aluminum nitride AlN, interstitial H atom complexed with an Al vacancy defect, charge state +1, total spin 3/2, point group approx. Cs by HSE06 (remark: a state with opposed spins is lower; the ground state is unsure) => total spin population on the Al atoms 0.03 electrons, total spin population on the H atoms 0.05 electrons, total spin population on the N atoms 2.93 electrons